First-principles data

At the r²SCAN level, ZrGe2Si3N8 in C2 shows a mean bond length between the Zr site and its 4 nearest neighbours of 2.021 Å. At the GGA-PBE level, GeZr2O6 in C2 shows a mean bond length between the Zr site and its 4 nearest neighbours of 1.966 Å.